Crystal  Space group  System  Theory  Result
alpha-Sn  Fd-3m  at p = 2 GPa  MS2  D(E) averaged from about 0.2 eV below to about 0.2 eV above E_F 0.027 states/eV per atom
AuCu3-type YIn3  Pm-3m  -  rev-vdW-DF2  D(E) averaged from about 0.2 eV below to about 0.2 eV above E_F 0.439 states/eV per atom; Fermi velocity averaged over the Fermi surface 7.449 10⁵ m/s
Heusler MgNi2Sb  -  -  DFT (LDA)  D(E) averaged from about 0.2 eV below to about 0.2 eV above E_F 0.390 states/eV per atom; Fermi velocity averaged over the Fermi surface 6.645 10⁵ m/s; Hill-averaged Poisson ratio 0.341; longitudinal wave velocity of the polycrystalline aggregate 5.091 km s⁻¹; polycrystalline transverse sound velocity 2.500 km s⁻¹; elastic-constant Debye temperature T_D 350.0 K
cubic TiMo  Pm-3m  fixed TiRu cell  DFT-PBE  D(E) averaged from about 0.2 eV below to about 0.2 eV above E_F 1.580 states/eV per atom; Fermi velocity averaged over the Fermi surface 4.456 10⁵ m/s